Simulation summary

ThCuAs₂ (P4/nmm), partner: Mg(0001), face: (1 1 0) / DFT-PBEsol / work of adhesion to Mg(0001) (PBEsol) 1.70 J/m² / wetting ratio with the magnesium (0001) surface calculated using the PBEsol functional 1.354